Simulation summary

Q: What does r²SCAN give for rhombohedral ScInO3 in No. 148?
A: The directional harmonic mean hole mass ⟨1/m_h*⟩⁻¹ is 2.298 m_e.

Task: estimate the PBE result for trigonal ZrSi3C4 in No. 156.
Answer: directional harmonic mean hole mass ⟨1/m_h*⟩⁻¹ 0.223 m_e